{"compound": "corundum (aluminum(III) oxide)", "system": "phosphorus on the aluminum site, charge state -1, C3 symmetry", "method": "HSE06 at r²SCAN's lattice", "average distance between the defect P atom and 3 neighboring O atoms [Å]": 1.888}